Simulation summary

crystal  space group  theory  density [g/cm³]  energy above competing phases [meV/atom]  cohesive energy [eV/atom]
K24Hg4BiAsTe10  R3m  r2SCAN+rVV10  3.34  16  2.38